Task: estimate the DD-PBE0 on HSE06 geometries result for a chlorine dopant on an oxygen site (Cl_O) in cubic yttrium(III) oxide [Ia-3] (charge 0, spin 1/2, about C1 symmetry, nucleus: Y with 6 O at 2.24 to 2.38 Å, 3.65 Å from the atom with the most spin) (remark: hardly checked against measurements for such a metal; the orbital term is left out, and may be large; the isotropic part lacks core polarization).
Answer: isotropic hyperfine constant a of yttrium-89 -16.0 MHz and axial component b of the ⁸⁹Y hyperfine tensor (where A∥ = a + 2b) -2.53 MHz

Q: What does LAK with a full core hole on r2SCAN geometries give for an O atom (neighbours Ga at 1.90 Å (which has 4 O), Zn at 2.07 Å (4 O), Zn at 2.19 Å (4 O), In at 2.28 Å (5 O)) in amorphous multicomponent oxide with In, Ga and Zn cations in a mole ratio of 5:1:6 (defect-free, quenched sample 5, 1 eV broadening, energy scale calibrated to ZnO's measured peak) (remark: not checked against measurements; a learned potential made the glass)?
A: The cross section at the 1st of 3 maxima in the O K-edge NEXAFS spectrum is 0.87 Mb, the O K-edge XAS intensity at the top of peak 2 of 3 (as a cross section) is 0.96 Mb and the O K-edge absorption cross section at the 3rd of 3 peaks is 0.39 Mb.

Q: What does HSE06 give for Zn on In's site next to interstitial F in bixbyite In2O3 [Ia-3] (charge -1, spin 1/2, on the In site with 6 O at a mean 2.18 Å, about C1 symmetry, nucleus: Zn with 6 O at 2.01 to 2.28 Å, part of the defect, 2.01 Å from the atom with the most spin)?
A: The CQ(⁶⁷Zn) is -18.8 MHz, the asymmetry parameter of the electric-field-gradient (EFG) tensor is 0.57, the net unpaired spin inside the atomic Voronoi polyhedron is 0.000 electrons, the s-projected spin magnetization within the atom's PAW sphere is -0.004 electrons, the PAW-sphere p spin population of the atom is -0.004 electrons and the d-orbital spin population in the atom's PAW sphere is 0.007 electrons.

Q: What does HSE06 on r2SCAN+rVV10 geometries give for polar orthorhombic (Pca21) Hf0.5Zr0.5O2 with Mg on 6.25% of the cation sites and compensating vacancies on 3.12% of the O sites (clamped to the polar phase's (111) plane at 0% biaxial strain, in its own lowest orientation, one quasi-random Hf15Zr15Mg2O62 cell) (remark: not checked against measurements)?
A: The energy above the polar Pca2_1 film is 0.0 meV per formula unit.

Task: estimate the HSE06 result for the boron-gallium pair (B_Al–Ga_Al) in wurtzite aluminium nitride [P63mc] (charge +1, spin 1/2, about C1 symmetry, nucleus: N with 3 Al at 1.88 to 1.90 Å, with the most spin).
Answer: isotropic hyperfine parameter A_iso of ¹⁴N 24.5 MHz, axial part b of the ¹⁴N hyperfine interaction (A∥ = a_iso + 2b) 36.9 MHz, CQ(¹⁴N) 5.87 MHz, asymmetry parameter of the electric-field-gradient (EFG) tensor 0.04, net unpaired spin inside the atomic Voronoi polyhedron 0.814 electrons and s-projected spin magnetization within the atom's PAW sphere 0.019 electrons

Q: What does BEEF-vdW + harmonic transition-state theory on rescaled rev-vdW-DF2 geometries and vibrations give for outward diffusion of O at the Si-terminated ZrSi2(021) surface (axes c < a < b, the most weakly bound atom of an adsorbed layer of 9.8 O atoms/nm² (6 per cell), with the others left on the surface, from its most stable site up to 2.58 Å deep to that on the surface) (remark: not checked against measurements; metastable, as a structure with a displaced host atom lies lower; magnetic, but relaxed without spin)?
A: The rate constant at 200 °C expressed as log₁₀(k/s⁻¹) is 10.0, the rate constant at 300 °C expressed as log₁₀(k/s⁻¹) is 10.5 and the rate constant at 400 °C expressed as log₁₀(k/s⁻¹) is 10.9.

Q: What does r2SCAN on HSE06 geometries give for the aluminum-silicon pair (Al_Si–Si_N) in β-trisilicon tetranitride (charge +1, spin 1/2, on the N site with 3 Si at a mean 1.73 Å, about C1 symmetry, nucleus: N with 3 Si at 1.72 to 1.73 Å, 3.09 Å from the atom with the most spin) (remark: this charge is never the stable one)?
A: The CQ(¹⁴N) is -1.98 MHz and the net unpaired spin inside the atomic Voronoi polyhedron is 0.045 electrons.

Q: What does LC-ωPBE-D3(BJ)/SMD//B3LYP-D4 give for the aqueous cleavage of the Si-As bond of SiH2(OH)-AsH2 (a cluster model of arsenic-doped silicon) by NH2O⁻ (3 further explicit waters, etchant at 1 mol/L, associative path) (remark: this method missed its lab check)?
A: The Gibbs energy of activation at 25 °C taken as the largest increase from the reactants or any preceding minimum is 34.0 kJ mol⁻¹ and the log10 of the reaction rate per bond in 1/s from the Eyring equation at 25 °C with 1 M etchant is 6.8.

Q: What does r2SCAN give for Pt at the Σ19 (116)[1-10] symmetric tilt grain boundary in bcc Mo (one solute atom per 0.61 nm²) (remark: not checked against measurements)?
A: The free surface segregation energy E_seg (bulk Mo substitutional reference, most stable site on either fracture surface, exothermic negative) is -2.05 eV.

Q: What does r2SCAN+rVV10 give for a freestanding Hf0.5Zr0.5O2 membrane with (110) faces and 8 cation layers, derived from the polar oIII polymorph (Pca2_1) (polar axis c, Hf and Zr in alternate planes, with 1 × (O added as a peroxide) on each face per 37 Å² cell) (remark: not checked against measurements)?
A: The bulk-referenced out-of-plane strain between cation planes 1 and 2 (labeled from the surface, two-face average) is -8.2 %, the bulk-referenced out-of-plane strain between cation planes 2 and 3 (labeled from the surface, two-face average) is 3.2 %, the bulk-referenced out-of-plane strain between cation planes 3 and 4 (labeled from the surface, two-face average) is -1.2 % and the bulk-referenced out-of-plane strain between cation planes 4 and 5 (labeled from the surface, two-face average) is 0.6 %.

Q: What does harmonic transition-state theory on RPBE//rev-vdW-DF2 give for the splitting of adsorbed SiH4 into adsorbed SiH3 and one hydrogen adatom on Si-terminated NbSi2(10-12) with silicon predeposited at an areal density of 13.7 atoms/nm² (1.53 nm² cell) (remark: the layer has a lower arrangement that the search missed)?
A: The log10 of the reverse rate constant in s⁻¹ at 300 °C, per site at unit coverages is -1.6 and the log10 of the reaction probability per incident gas molecule at 300 °C is -10.5.

Task: estimate the r2SCAN result for a Zn atom (bonded to 4 O; 3.90 Å from the defect) at interstitial H (charge -1; as H on metal; nearest metals Zn at 1.7 Å, Zn at 1.7 Å, Zn at 1.7 Å, Zn at 3.3 Å and Zn at 3.4 Å) in amorphous ternary oxide containing indium and zinc in a mole ratio of 1 to 5 (remark: not checked against measurements; a learned potential made the glass; usually not the lowest form at this charge; without the cell's charged background, about 0.2 eV higher per unit of positive charge; with the core hole its sign may differ).
Answer: initial-state Zn 1s binding energy relative to the average for zinc in the defect-free film 0.27 eV and defect-induced initial-state shift in the Zn 1s binding energy of the same atom 0.04 eV